formula & case & theory & remark & log10 of the prefactor in s⁻¹ (including the zero-point term, 25 °C) & log10 of the rate constant in s⁻¹ (once the molecule is beside the bond, 400 °C) & log10 of the rate per bond in s⁻¹ (in equilibrium with the gas at 1 bar, 400 °C) & log10 of the prefactor in s⁻¹ (including the zero-point term, 400 °C) & log10 of the rate constant in s⁻¹ (once the molecule is beside the bond, 900 °C) & log10 of the rate per bond in s⁻¹ (in equilibrium with the gas at 1 bar, 900 °C) \\
\hline
BPSG dielectric containing three boron and two phosphorus atoms per 14 silicon atoms (represented by Si₂₈B₆P₄O₇₅) & reaction Si-O + CH3OH → Si-OCH3 + H-O of one molecule with one Si-O bond, for one representative 1.61 Å Si–O bond, attacked Si coordinated by 4 O, leaving O by 2 Si, Si–O–Si angle 137° & transition-state theory on r²SCAN+rVV10 & not checked against measurements; the glass is a bond-switching model; the highest of 2 saddles; no tunnelling or back reaction & 14.2 & 1.5 & -9.5 & 13.4 & 6.3 & -3.8 \\